SbOBr<sub>3</sub> (space group C2/m) by r2SCAN+D3(BJ) => mean distance from the Sb site to its 3 nearest neighbours 2.081 Å